{"formula": "amorphous InGaZnO4 generated with a cooling rate of 3 K/ps", "case": "O atom (bonded to 2 In, 1 Ga and 1 Zn; 3.32 Å from the defect) at interstitial H (charge -1; as H on metal; nearest metals In at 1.8 Å, Ga at 2.1 Å, Ga at 2.6 Å, Ga at 2.8 Å and Ga at 2.8 Å)", "xc": "HSE06 on r2SCAN geometries", "remark": "such values missed their lab check; a learned potential made the glass; usually not the lowest form at this charge; includes a lasting rearrangement of the glass", "¹⁷O QCC (C_Q) [MHz]": -3.48}